First-principles data

We ran DFT (r2SCAN) on RbLiZn2O3 in #136 and found that its √⟨u_c²⟩ of O at 298 K is 0.083 Å and its O RMS displacement ⊥ c at 298 K is 0.091 Å.
When Ca5Al2Si2N8 in #60 is calculated with DFT (r2SCAN), the r.m.s. amplitude of vibration of silicon parallel to the a axis at 298 K is 0.057 Å, the RMS atomic displacement (Si, b axis, 298 K) is 0.059 Å, the √⟨u_c²⟩ of Si at 298 K is 0.054 Å, the r.m.s. amplitude of vibration of nitrogen parallel to the a axis at 298 K is 0.076 Å, the RMS atomic displacement (N, b axis, 298 K) is 0.075 Å and the √⟨u_c²⟩ of N at 298 K is 0.074 Å.